Calculated properties

HSE06 + spin-orbit coupling predicts that a Ge/In0.125Ga0.875As0.5625P0.4375 heterostructure on a (110) AlAs0.875P0.125 substrate (remark: this method failed a lab check: barrier for electrons) has an electron barrier from the first layer into the second of 0.123 eV.